Simulation summary

Crystal & Space group & Functional & Lowest exciton binding energy including phonon screening [eV] & Ground-state exciton radius with lattice screening [Å] & Relative lowering of the binding energy E$_b$ of the lowest-lying exciton, direct or indirect, by lattice polarization [%] & Phonon energy at which the cumulative ionic screening reaches 90% of its total [meV] \\
\hline
KMgHF2 & Pmma & r²SCAN+rVV10 & 0.5499 & 3.3 & 45 & 155 \\